Calculated properties

Task: estimate the r2SCAN+D3(BJ) result for triclinic BF4H3O (P-1, #2) (P = 1.5 GPa).
Answer: lowest q = 0 optical phonon frequency ν_opt (minus sign if imaginary) 90.42 cm⁻¹

Task: estimate the DFT (PBEsol) result for InAl2N3 (P3m1).
Answer: lowest q = 0 optical phonon frequency ν_opt (minus sign if imaginary) 60.22 cm⁻¹

Task: estimate the PET-OMat-S (machine-learned potential) result for YAlIn2N4 (P-42m).
Answer: lowest q = 0 optical phonon frequency ν_opt (minus sign if imaginary) 116.2 cm⁻¹

Task: estimate the HSE06 hybrid DFT result for tetragonal PdRh2Ti (P4/mmm, #123).
Answer: lowest q = 0 optical phonon frequency ν_opt (minus sign if imaginary) 143.1 cm⁻¹

Task: estimate the r2SCAN meta-GGA result for LuPt2Al3 (P6/mmm).
Answer: lowest q = 0 optical phonon frequency ν_opt (minus sign if imaginary) 94.76 cm⁻¹, phonon-limited basal-plane resistivity at 300 K 35.58 μΩ-cm, ρ_c (phonon-limited, 300 K) 15.76 μΩ-cm, electron-phonon interaction constant lambda 0.840 and electron mean free path at 300 K 7.863 nm

Task: estimate the r2SCAN+D3(BJ) result for ZrTaSeTe3 (P3m1) (+1% biaxial strain in the (0001) plane, other dimensions held).
Answer: lowest q = 0 optical phonon frequency ν_opt (minus sign if imaginary) 22.71 cm⁻¹

Q: What does PET-MAD-S 1.6 (machine-learned potential) give for La2InAl (P4/mmm) (remark: doubtful: it relaxed to a cell whose proportions differ from the given one's by over 8%)?
A: The lowest q = 0 optical phonon frequency ν_opt (minus sign if imaginary) is 73.41 cm⁻¹.

Q: What does DFT (PBEsol) give for tetragonal ordered Hf0.5Zr0.5TiAs (I4mm, #107) (P = 5 GPa)?
A: The lowest q = 0 optical phonon frequency ν_opt (minus sign if imaginary) is 109.9 cm⁻¹.